Calculated properties

r²SCAN gives a (10-10)-oriented surface of Hf3PtAl3Ge2 [P-62m] (film thickness 17.6 Å) a surface energy of 1.35 J/m2. SevenNet-l3i5 (machine-learned potential) predicts that a (100)-oriented surface of Zr2Rh2Ag [P4/mbm] (film thickness 7.5 Å) has a surface energy of 1.58 J/m2. r2SCAN+SOC gives the (001) surface of SrAg2GeS4 [I222] (11.4 Å film) (remark: doubtful: it includes the strain energy of another functional's geometry) a surface energy of 0.40 J/m2. PET-MAD-S 1.6 (machine-learned potential) gives a (001)-oriented surface of Ca5Au2 [C2/c] (film thickness 3.8 Å) a surface energy of 0.68 J/m2. r²SCAN gives a (11-20)-oriented surface of CuO2Br [R-3m] (film thickness 7.9 Å) (remark: doubtful: it includes the strain energy of another functional's geometry) a surface energy of 0.59 J/m2. SevenNet-0 (machine-learned potential) gives the (100) surface of AgIn8 [I4/mmm] (19.6 Å film) a surface energy of 0.26 J/m2. SevenNet-l3i5 (machine-learned potential) gives a (10-11)-oriented surface of Ti7Ni6 [R-3m] (film thickness 4.1 Å) a surface energy of 1.54 J/m2. GAM predicts that a (100)-oriented surface of MgGa2GeO6 [C2/c] (film thickness 8.3 Å) (remark: doubtful: it includes the strain energy of another functional's geometry) has a surface energy of 0.05 J/m2. r2SCAN+SOC gives a (100)-oriented surface of Cu5Sn [Cmmm] (film thickness 7.6 Å) (remark: doubtful: it includes the strain energy of another functional's geometry) a surface energy of 1.30 J/m2. optPBE-vdW gives a (010)-oriented surface of Hf2ZrCN2 [Immm] (film thickness 11.4 Å) (remark: doubtful: it includes the strain energy of another functional's geometry) a surface energy of 1.76 J/m2. r²SCAN gives a (110)-oriented surface of B2 TmAu (film thickness 7.5 Å) (remark: doubtful: the cells may be in different spin or electronic states, so their differences needn't come from the stated change) a surface energy of 0.63 J/m2. r²SCAN predicts that a (100)-oriented surface of TaVMo [P4/nmm] (film thickness 6.2 Å) has a surface energy of 3.06 J/m2. HSEsol+SOC gives a (11-20)-oriented surface of RbLi2InCl6 [R-3] (film thickness 9.6 Å) (remark: doubtful: it includes the strain energy of another functional's geometry) a surface energy of 0.22 J/m2. WC predicts that a (010)-oriented surface of LaYCo2 [Amm2] (film thickness 6.0 Å) (remark: doubtful: it includes the strain energy of another functional's geometry) has a surface energy of 1.65 J/m2. r²SCAN gives a (10-10)-oriented surface of HfN [P6_3/mmc] (film thickness 13.5 Å) a surface energy of 2.21 J/m2. BEEF-vdW predicts that a (11-20)-oriented surface of ScCuIn [P6_3/mmc] (film thickness 9.0 Å) (remark: doubtful: it includes the strain energy of another functional's geometry) has a surface energy of 1.21 J/m2. r²SCAN gives a (100)-oriented surface of BaIrGe [P4/nmm] (film thickness 4.2 Å) a surface energy of 0.85 J/m2. HSE gives a (001)-oriented surface of TiTaSb [I4/mmm] (film thickness 7.1 Å) (remark: doubtful: it includes the strain energy of another functional's geometry) a surface energy of 0.83 J/m2. GAM predicts that a (110)-oriented surface of Nb2VMo [Fm-3m] (film thickness 8.9 Å) (remark: doubtful: it includes the strain energy of another functional's geometry) has a surface energy of 2.82 J/m2. GGA-PBEsol predicts that a (11-20)-oriented surface of ordered In0.75Al0.25P [R-3m] (film thickness 9.5 Å) has a surface energy of 0.71 J/m2. r2SCAN+SOC gives a (100)-oriented surface of Sr2Pd2Bi3 [C2/m] (film thickness 5.3 Å) (remark: doubtful: it includes the strain energy of another functional's geometry) a surface energy of 0.44 J/m2. DFT-LDA predicts that the (11-20) surface of MgLaNi2Ga2 [P-3m1] (8.4 Å film) (remark: doubtful: it includes the strain energy of another functional's geometry) has a surface energy of 1.44 J/m2. r2SCAN+SOC gives a (10-10)-oriented surface of Ca2Mg6Y [P6/mmm] (film thickness 7.9 Å) (remark: doubtful: it includes the strain energy of another functional's geometry) a surface energy of 0.73 J/m2. WC predicts that the (100) surface of BaCuCrAs2 [I-4m2] (8.1 Å film) (remark: doubtful: it includes the strain energy of another functional's geometry) has a surface energy of 1.02 J/m2. HSE predicts that a (101)-oriented surface of MoCu [P4/mmm] (film thickness 8.7 Å) (remark: doubtful: it includes the strain energy of another functional's geometry) has a surface energy of 2.14 J/m2. r²SCAN predicts that a (100)-oriented surface of La2Fe2O3S2 [I4/mmm] (film thickness 5.9 Å) has a surface energy of 1.11 J/m2. r2SCAN+rVV10 predicts that a (010)-oriented surface of K5AuCl4 [C2/m] (film thickness 6.7 Å) has a surface energy of 0.35 J/m2. DFT-LDA gives a (11-20)-oriented surface of VMoMnFeAl [R3m] (film thickness 6.1 Å) (remark: doubtful: it includes the strain energy of another functional's geometry) a surface energy of 3.12 J/m2. DFT-LDA predicts that a (010)-oriented surface of TaWMo2 [Immm] (film thickness 6.7 Å) (remark: doubtful: it includes the strain energy of another functional's geometry) has a surface energy of 3.39 J/m2. DFT-LDA gives the (11-20) surface of KLiTlSb [R3m] (4.7 Å film) (remark: doubtful: it includes the strain energy of another functional's geometry) a surface energy of 0.41 J/m2. r²SCAN gives the (001) surface of NbSn [Cmcm] (11.1 Å film) a surface energy of 1.96 J/m2. GGA-PBEsol gives a (100)-oriented surface of Cs2UO4 [I4/mmm] (film thickness 4.4 Å) a surface energy of 0.46 J/m2.